With r2SCAN, we obtain for Ge on Ga's site next to a vacancy of O in β-Ga2O3 in C2/m (charge +1, on the O site with 3 Ga at 1.84 to 1.94 Å and the Ga site with 4 O at 1.84 to 1.87 Å) (remark: such values missed their lab check) an initial-state ΔBE(O 1s) w.r.t. perfect crystal (one atom at r = 2.3 Å from defect center, 3rd highest value of 3 site types at this r) of 0.43 eV, an initial-state O 1s core-level shift (ΔBE) from pristine bulk for one atom in the shell 2.3 Å from the defect center, ranked 2nd of the shell's 3 site classes by decreasing value of 0.61 eV, an initial-state O 1s core-level binding-energy shift relative to the perfect crystal (single atom 2.3 Å from the defect center, highest value among 3 inequivalent sites at that distance) of 0.76 eV, an initial-state O 1s core-level binding energy shift relative to the pristine crystal for an atom 2.8 Å from the defect center of 0.48 eV, an initial-state O 1s core-level binding energy shift relative to the pristine crystal for an atom 2.9 Å from the defect center of 0.60 eV and an O 1s BE(defective) − BE(pristine), initial state only, 2-atom mean for the lower-valued of 2 kinds of site at 3.0 Å from the defect centre of 0.26 eV.